Calculated properties

We ran r2SCAN on Y$_4$IrTe (space group Pnma) (remark: the magnetic order is undecided) and found that its net magnetization is 0.07 μ_B/atom.
We ran r2SCAN on Fe$_6$CoSi (space group P4/mmm) and found that its compression modulus is 182 GPa.
When Cd$_2$SnGeP$_4$ (space group I$\bar{4}$) is calculated with HSE06 with spin-orbit coupling where it matters, at 300 K, the m*$_{DOS}$,e (HSE06) is 0.10 m₀.
When the SmAuGa(100) surface (space group Pnma) is calculated with r2SCAN, the work function Φ is 2.54 eV.
We ran r2SCAN on the Nb$_2$NiSi$_2$(301) surface (space group P4/mbm) (non-spin-polarized) and found that its surface energy σ is 2.12 J/m2.
We ran the Bethe-Salpeter equation (on r2SCAN's bands) on Mg$_2$PtO$_4$ (space group P4$_3$22) and found that its lowest singlet exciton binding energy from the Bethe–Salpeter equation is 1.306 eV, its E(S$_1$) − E(T$_1$) is 394.3 meV, its polarization-maximized oscillator strength of the lowest bright excitonic transition is 0.2 per nm³, its total oscillator strength of the lowest bright exciton is 0.16 per nm³, its energy difference ΔE between the first non-dark singlet state and the lowest singlet state is 221 meV and its E(first bright exciton) − E(S$_1$) is 1250 meV.
We ran strained cells' stresses (r2SCAN+rVV10) on RbMg$_4$P$_3$ (space group P4/mmm) and found that its longitudinal modulus C$_L$ as entered in AMSET is 60 GPa.
We ran r2SCAN on CaMgF$_4$ (space group P2$_1$/c) and found that its static relative permittivity is 7.4.